Simulation summary

- HfNi2Si2 in P4/nmm: PET-OMat-S (machine-learned potential) formation energy per atom -0.75 eV atom⁻¹
- Ta2Te2Se in C2/m, two-dimensional structure, 1 monolayer: r2SCAN+D3(BJ) formation energy per atom -0.45 eV atom⁻¹
- Sr2CaPbS4 in P2/m: PET-OMat-S (machine-learned potential) formation energy per atom -1.74 eV atom⁻¹
- ordered Sr0.5Ca1.5IrAuIn4 in Cm: GGA-PBEsol formation energy per atom -0.51 eV atom⁻¹